First-principles data

K2AuBrCl3 (Amm2); PBEsol (remark: doubtful: a missing or small moment may come from starting with too little spin, or none); density of states within about 0.4 eV of the Fermi level 0.314 states/eV per atom